Computed values

Task: estimate the MACE-MPA-0 (machine-learned potential) result for Al₃SiCP₂N [Pm, #6].
Answer: Debye temperature (elastic) 611.7 K

Task: estimate the r2SCAN result for Nb₃B₄ [Immm, #71].
Answer: Debye temperature (elastic) 815.3 K

Q: What does LDA give for BiGaO2S [P4mm]?
A: The Debye temperature (elastic) is 336.6 K.

Q: What does PET-OMat-S (machine-learned potential) give for VCu₂ [Immm, #71]?
A: The Debye temperature (elastic) is 380.3 K.

Q: What does PBEsol give for SrCoAl₂ [P2₁/m, #11]?
A: The Debye temperature (elastic) is 375.8 K.

Task: estimate the SevenNet-0 (machine-learned potential) result for MnNiTe [R3m].
Answer: Debye temperature (elastic) 260.1 K

Q: What does PBEsol give for Ir₅Ni [Cmmm, #65]?
A: The Debye temperature (elastic) is 422.6 K.

Q: What does r2SCAN give for CdAlSbSe [R3m]?
A: The Debye temperature (elastic) is 240.0 K.

Task: estimate the PBEsol result for YCoMn [Pmma, #51].
Answer: Debye temperature (elastic) 348.8 K

Task: estimate the r2SCAN result for Lu₃ZrAs₄ [Cmmm, #65].
Answer: Debye temperature (elastic) 329.9 K

Task: estimate the HSE06 result for TiMoAuAl₅ [Pmm2, #25].
Answer: Debye temperature (elastic) 472.7 K

Task: estimate the PBEsol result for Ru₄ZnGa₅ [P4/mmm, #123] (remark: doubtful).
Answer: Debye temperature (elastic) 389.1 K

Task: estimate the PBEsol result for Cs3RbS2 [P-4m2].
Answer: Debye temperature (elastic) 128.9 K

Q: What does PBEsol give for Ag₂MnSiSSe₃ [Cm, #8]?
A: The Debye temperature (elastic) is 204.4 K.

Q: What does MACE-MPA-0 (machine-learned potential) give for FePdNi [P-6m2]?
A: The Debye temperature (elastic) is 376.2 K.

Q: What does rev-vdW-DF2 give for Ge₃SeTe₂ [P3m1, #156]?
A: The Debye temperature (elastic) is 237.7 K.

Task: estimate the HSE06 result for RuPd3Ni2Si3 [Amm2].
Answer: Debye temperature (elastic) 365.2 K

Task: estimate the PBEsol result for Ca₂MgS₃ [P3̄m1, #164].
Answer: Debye temperature (elastic) 478.6 K

Q: What does r2SCAN give for Sc₂SbTe [Pmmn, #59]?
A: The Debye temperature (elastic) is 311.0 K.

Q: What does PBEsol give for Li₂PbGeSe₄ [I4̄2m, #121]?
A: The Debye temperature (elastic) is 207.7 K.

Task: estimate the PBEsol result for ZrCoSi₃ [Cmmm, #65].
Answer: Debye temperature (elastic) 582.5 K

Task: estimate the PET-OMAD-S (machine-learned potential) result for Ga₂Al₄N₃P₃ [Cm, #8].
Answer: Debye temperature (elastic) 560.5 K

Q: What does PBEsol give for TiNb3B4 [Pmm2]?
A: The Debye temperature (elastic) is 803.6 K.

Task: estimate the r2SCAN result for Pt₄CuAl₃ [P2/m, #10].
Answer: Debye temperature (elastic) 310.1 K